Formula  Symmetry  Functional  Result
tetragonal Ca2YbAsCl3  P4/mmm  r2SCAN+rVV10  average Bader volume of Ca 13.6 Å^3; average Bader volume of Yb 17.0 Å^3; average Bader volume of As 38.8 Å^3; average Bader volume of Cl 33.2 Å^3
monoclinic K2MnPO3F4  P2_1/c  r2SCAN+U  average Bader volume of K 20.4 Å^3; average Bader volume of Mn 7.6 Å^3; average Bader volume of P 2.8 Å^3; average Bader volume of O 17.2 Å^3; average Bader volume of F 15.7 Å^3
triclinic C11H9F3N2O3  P-1  r2SCAN+rVV10  average Bader volume of C 8.8 Å^3; average Bader volume of H 5.9 Å^3; average Bader volume of O 15.8 Å^3; average Bader volume of N 11.5 Å^3; average Bader volume of F 15.3 Å^3
BiInIrO6  P-31c  r2SCAN  average Bader volume of Bi 17.8 Å^3; average Bader volume of In 11.8 Å^3; average Bader volume of Ir 10.7 Å^3; average Bader volume of O 13.4 Å^3
Ra(H2PO2)2  Ccce  r2SCAN+rVV10  average Bader volume of Ra 28.1 Å^3; average Bader volume of H 9.8 Å^3; average Bader volume of P 4.8 Å^3; average Bader volume of O 18.0 Å^3
monoclinic AgNiF6  P2_1/c  r2SCAN+U  average Bader volume of Ag 12.3 Å^3; average Bader volume of Ni 7.0 Å^3; average Bader volume of F 13.2 Å^3
tetragonal CaCuSi3  I4mm  r2SCAN  average Bader volume of Ca 13.2 Å^3; average Bader volume of Cu 15.9 Å^3; average Bader volume of Si 18.3 Å^3
rhombohedral Y2Fe15Al2  R-3m  r2SCAN  average Bader volume of Y 14.8 Å^3; average Bader volume of Fe 14.4 Å^3; average Bader volume of Al 10.6 Å^3